Computed values

Q: What does DFT-r2SCAN give for an iridium atom occupying a magnesium lattice site (Ir$_{Mg}$) in rutile MgF$_2$?
A: The shortest Ir–F separation, defect charge +2 is 1.95 Å, the off-center displacement of Ir (charge state +2) is 0.01 Å, the shortest Ir–F separation, defect charge +1 is 2.01 Å, the off-center displacement of Ir (charge state +1) is 0.02 Å, the shortest Ir–F separation, defect charge 0 is 2.05 Å and the off-center displacement of Ir (charge state 0) is 0.00 Å.

Task: estimate the DD-RSH-CAM result for Ir on Ca's site in CaF2 [Fm-3m] (remark: this charge state isn't settled).
Answer: shortest Ir–F separation, defect charge +3 1.96 Å, off-center displacement of Ir (charge state +3) 0.00 Å, shortest Ir–F separation, defect charge +2 1.93 Å, off-center displacement of Ir (charge state +2) 0.00 Å, shortest Ir–F separation, defect charge +1 2.00 Å and off-center displacement of Ir (charge state +1) 0.00 Å